First-principles data

intermetallic Ba4MgCd (space group P4/mmm) by hybrid DFT (HSE06) -> energy of formation -0.14 eV per atom
lithium lead phosphide (LiPbP) (space group P4/nmm) by PET-OMAD-S+D3(BJ) (machine-learned potential) -> energy of formation -0.32 eV per atom
calcium silver germanide (Ca3Ag2Ge) (space group P4/mmm) by AM05 -> energy of formation -0.38 eV per atom
WMoSe2Te2 (space group P3m1) by SCAN+rVV10 -> energy of formation -0.35 eV per atom